Calculated properties

Sc(SO$_4$)Cl (P4/nmm, #129) was studied in r2SCAN+rVV10, where its magnetic moment equals 0.00 μB per atom.
Within DFT-r2SCAN, YRhH (P4/mmm, #123) is found to have a magnetic moment of 0.00 μB per atom.
Ca$_3$N (P6$_3$/mcm, #193) was studied in DFT-r2SCAN, where its magnetic moment equals 0.00 μB per atom.
Within DFT-r2SCAN, Zr$_2$CBi (P6$_3$/mmc, #194) is found to have a magnetic moment of 0.00 μB per atom.
Within DFT-r2SCAN, RaTe$_2$O$_5$ (P2$_1$2$_1$2$_1$, #19) is found to have a magnetic moment of 0.00 μB per atom.
ScNbAs$_2$ (P6$_3$/mmc, #194) was studied in DFT-r2SCAN, where its magnetic moment equals 0.00 μB per atom.
Within DFT-r2SCAN, InPo (Fm$\bar{3}$m, #225) is found to have a magnetic moment of 0.00 μB per atom.
Ti(SeO$_3$)$_2$ (P$\bar{3}$, #147) was studied in r2SCAN+rVV10, where its magnetic moment equals 0.00 μB per atom.
Within r2SCAN+rVV10, magnesium germanium nitride (MgGeN$_2$) (I$\bar{4}$2d, #122) is found to have a magnetic moment of 0.00 μB per atom.
Within r2SCAN+D4, GaH2Br5 (P1) is found to have a magnetic moment of 0.00 μB per atom.
Within rev-vdW-DF2, SbBO$_3$ (Pc, #7) is found to have a magnetic moment of 0.00 μB per atom.
rhombohedral cadmium titanate was studied in r2SCAN+rVV10, where its magnetic moment equals 0.00 μB per atom.
Within DFT-PBEsol, LiIr(SO$_4$)$_2$ (C2/m, #12) is found to have a magnetic moment of 0.00 μB per atom.
Within HSE06+D3, Ga3SbSe2Br2 (Imm2) is found to have a magnetic moment of 0.00 μB per atom.
Pd$_5$HgSe (P4/mmm, #123) was studied in DFT-PBEsol, where its magnetic moment equals 0.00 μB per atom.
Within DFT-r2SCAN, AgHg2AsBr2 (I-42d) is found to have a magnetic moment of 0.00 μB per atom.